DFT results

According to a fit to the RPA's screening (on r2SCAN's bands), Tl2CdSnTe4 (I-42m) has a reciprocal screening length of 1.16 Å⁻¹.